Calculated properties

Ga5As3Te3 (Cm), temperature: 750 / r2SCAN / lattice thermal conductivity in its best direction at 750 K by the Boltzmann equation in r2SCAN 3.21 W/(m K) / mean lattice thermal conductivity with one isotope of each element at 750 K by the Boltzmann equation in r2SCAN 3.07 W/(m K) / share of the heat-carrying phonons' scattering that is by four-phonon collisions at 750 K by the Boltzmann equation in r2SCAN 13.3 % / free path beyond which half of the heat is carried at 750 K by the Boltzmann equation in r2SCAN 47.5 nm / lattice thermal conductivity along a at 750 K by the Boltzmann equation in r2SCAN 3.21 W/(m K) / lattice thermal conductivity along b at 750 K by the Boltzmann equation in r2SCAN 2.75 W/(m K)